BaPtIn₂ (Cmcm)
functional: PBEsol + SOC
λ: 0.33
relative contribution of the three lowest phonon branches to λ: 26 %
superconducting transition temperature: 0.00 K
anisotropic superconducting transition temperature: 0.00 K
electronic heat capacity coefficient renormalised by electron-phonon coupling: 5.1 mJ/(K² mol of formula units)
density of states at the Fermi level for both spins: 0.41 per eV per atom

LaPdCuGe₂ (I4̄m2)
functional: r2SCAN
λ: 0.39
relative contribution of the three lowest phonon branches to λ: 39 %
superconducting transition temperature: 0.19 K
anisotropic superconducting transition temperature: 0.20 K
superconducting transition temperature from the McMillan formula: 0.22 K
Tc^AD: 0.22 K

YScIn₆ (P4/mmm)
functional: r2SCAN
λ: 0.50
relative contribution of the three lowest phonon branches to λ: 18 %
superconducting transition temperature: 0.91 K
anisotropic superconducting transition temperature: 0.97 K
superconducting transition temperature from the McMillan formula: 1.1 K
Tc^AD: 1.1 K

HfTiB₄ (P6/mmm)
functional: PBEsol + SOC
λ: 0.11
relative contribution of the three lowest phonon branches to λ: 23 %
superconducting transition temperature: 0.00 K
anisotropic superconducting transition temperature: 0.00 K
electronic heat capacity coefficient renormalised by electron-phonon coupling: 1.8 mJ/(K² mol of formula units)
density of states at the Fermi level for both spins: 0.12 per eV per atom

hP12-WB₂ (P6₃/mmc)
functional: PBEsol + SOC
λ: 0.36
relative contribution of the three lowest phonon branches to λ: 24 %
superconducting transition temperature: 0.22 K
anisotropic superconducting transition temperature: 0.32 K
superconducting transition temperature from the McMillan formula: 0.26 K
Tc^AD: 0.27 K

TiSi (Cmcm)
functional: r2SCAN
λ: 0.16
relative contribution of the three lowest phonon branches to λ: 38 %
superconducting transition temperature: 0.00 K
anisotropic superconducting transition temperature: 0.00 K
electronic heat capacity coefficient renormalised by electron-phonon coupling: 1.6 mJ/(K² mol of formula units)
density of states at the Fermi level for both spins: 0.30 per eV per atom

PtAg3 (Pm-3m)
functional: r2SCAN
λ: 0.12
relative contribution of the three lowest phonon branches to λ: 34 %
superconducting transition temperature: 0.00 K
anisotropic superconducting transition temperature: 0.00 K
electronic heat capacity coefficient renormalised by electron-phonon coupling: 3.4 mJ/(K² mol of formula units)
density of states at the Fermi level for both spins: 0.32 per eV per atom

Y₂PS (R3̄m)
functional: r2SCAN
λ: 0.29
relative contribution of the three lowest phonon branches to λ: 21 %
superconducting transition temperature: 0.00 K
anisotropic superconducting transition temperature: 0.00 K
electronic heat capacity coefficient renormalised by electron-phonon coupling: 3.8 mJ/(K² mol of formula units)
density of states at the Fermi level for both spins: 0.31 per eV per atom